Calculated properties

According to RPBE, Zr<sub>2</sub>Si (space group No. 140) (remark: +1.36 eV and +1.13 eV on other faces) has an adsorption energy of H less that of OH by RPBE of 0.93 eV.

According to DFT (r2SCAN), a (310)-oriented C16 Zr<sub>2</sub>Ni surface (non-spin-polarized) has a work function of 3.60 eV.

At the r2SCAN+rVV10 level, a (10-2)-oriented VS<sub>3</sub> surface (space group No. 11) shows a surface energy of 0.33 J/m².

At the r2SCAN+rVV10 level, Ba<sub>4</sub>TiAs<sub>4</sub> (space group No. 218) shows a density of 4.89 g/cm³, an energy above competing phases of -48 meV/atom and a cohesive energy of 4.26 eV/atom.

At the G0W0 from r2SCAN level, Mg2GaSbN4 (space group Pmn21) (start: r²SCAN) shows a least direct gap by G0W0 from r2SCAN of 3.07 eV and an excess of the least direct gap over the band gap by G0W0 from r2SCAN of 0.00 eV.

According to DD-RSH-CAM, as a correction to r2SCAN+rVV10, a (110)-oriented stannite CuZn<sub>2</sub>InS<sub>4</sub> surface (space group No. 121) has an ionisation energy by DD-RSH-CAM of 6.60 eV and an electron affinity by DD-RSH-CAM of 3.86 eV.

According to DFT (LDA), a (010)-oriented Ti<sub>3</sub>Ru surface (space group No. 71) has a work function of 4.67 eV.

At the an optimally tuned hybrid (PBE-based) level, chalcopyrite ZnSnP<sub>2</sub> (space group No. 122) shows a tuned share of exact exchange at short range of 21.5 % and a spread of the Wannier function that it's tuned on of 3.03 Å².

According to DFT (r2SCAN), a (101)-oriented NbRh surface (space group No. 123) has an adsorption energy of whole H2O in r2SCAN of -1.02 eV.

At the DFT (r2SCAN) level, a (121)-oriented Zr<sub>2</sub>Ir<sub>3</sub>Si<sub>5</sub> surface (space group No. 72) shows a surface energy of 1.86 J/m².

According to scattering in proportion to the density of states in r2SCAN, sulvanite Cu<sub>3</sub>VS<sub>4</sub> (temperature: 300, doping: 20) has a Seebeck coefficient with 10²⁰ electrons per cm³ at 300 K, with scattering in proportion to the density of states of -220 μV/K and a Seebeck coefficient with 10²⁰ holes per cm³ at 300 K, with scattering in proportion to the density of states of 156 μV/K.

At the DFT (r2SCAN) level, the (111) surface of Ba2CuSn3 (space group Fmmm) shows a surface energy of 0.56 J/m².